Computed values

Sr3Pd2Zn9 (Immm) was studied in r2SCAN meta-GGA, where its real permittivity ε′ at 633 nm equals -13 and its imaginary part of the dielectric function at 633 nm equals 14.
Within r2SCAN meta-GGA, BaAuIn (P-6m2) is found to have a real permittivity ε′ at 633 nm of -8.1 and an imaginary part of the dielectric function at 633 nm of 11.